According to MACE-MPA-0 (machine-learned potential), CsYbBr3 (Pm-3m, No. 221) has a formation energy from the elements of -2.2 eV/atom.
According to DFT (LDA), K2AuAgTe2 (C2/m, No. 12) has a formation energy from the elements of -0.5 eV/atom.
At the LAK level, In5As3S3 (Pmm2, No. 25) (remark: doubtful: it includes the strain energy of another functional's geometry) shows a formation energy from the elements of -0.6 eV/atom.
According to RPA@PBEsol, Au2CoSn (F-43m) (remark: doubtful: it includes the strain energy of another functional's geometry) has a formation energy from the elements of 0.1 eV/atom.
At the DFT-PBEsol level, MgCdZnPbS4 (I-4, No. 82) shows a formation energy from the elements of -0.8 eV/atom.
At the DFT-PBEsol level, Mn2Ir2Co2GaSi (P-4m2, No. 115) shows a formation energy from the elements of -0.4 eV/atom.
According to DFT-HSE06, Hf3Zr2NbN6 (P3m1, No. 156) has a formation energy from the elements of -1.7 eV/atom.
At the DFT (LDA) level, Mg3Pd4Cd2 (P-3m1) (remark: doubtful: it includes the strain energy of another functional's geometry) shows a formation energy from the elements of -0.6 eV/atom.